Formula  Symmetry  Functional  V/N [Å^3/atom]
Rb2WO2F4  C2/m  r2SCAN+D3(BJ)  16.3